Within r2SCAN, potassium isocyanate (KOCN) (P-3m1) is found to have an enthalpy of formation of -1.06 eV atom⁻¹.
Within r2SCAN+rVV10, sodium cadmium orthophosphate (NaCdPO4) (Pnma) is found to have an enthalpy of formation of -2.25 eV atom⁻¹.
Within r2SCAN, chalcopyrite CaGeN2 is found to have an enthalpy of formation of -0.76 eV atom⁻¹.
Within r2SCAN, Rb4OBr2 (I4/mmm) is found to have an enthalpy of formation of -1.58 eV atom⁻¹.
Within r2SCAN, ULiSiO5 (Aem2) is found to have an enthalpy of formation of -3.08 eV atom⁻¹.
TlPd2Se3 (P-3m1) was studied in r2SCAN+rVV10, where its enthalpy of formation equals -0.45 eV atom⁻¹.
Nb2MgB4 (Immm) was studied in r2SCAN, where its enthalpy of formation equals -0.49 eV atom⁻¹.
Within r2SCAN+rVV10, triclinic dimagnesium diborate is found to have an enthalpy of formation of -2.89 eV atom⁻¹.
Within r2SCAN, Cu9BaP2 (I4/mmm) is found to have an enthalpy of formation of -0.25 eV atom⁻¹.
CrAlCoS4 (P3m1) was studied in r2SCAN+rVV10, where its enthalpy of formation equals -0.90 eV atom⁻¹.
HfInF7 (Amm2) was studied in r2SCAN, where its enthalpy of formation equals -3.46 eV atom⁻¹.
CrLuSe3 (R3c) was studied in r2SCAN+rVV10, where its enthalpy of formation equals -1.36 eV atom⁻¹.
BeNb2N (Cmcm) was studied in r2SCAN, where its enthalpy of formation equals -0.74 eV atom⁻¹.
SnEuCaCl6 (P3m1) was studied in r2SCAN+rVV10, where its enthalpy of formation equals -2.24 eV atom⁻¹.
HgAu4RbP2 (I4/mmm) was studied in r2SCAN, where its enthalpy of formation equals -0.08 eV atom⁻¹.
Within r2SCAN+rVV10, Li2ClF3 (C2/m) is found to have an enthalpy of formation of -2.22 eV atom⁻¹.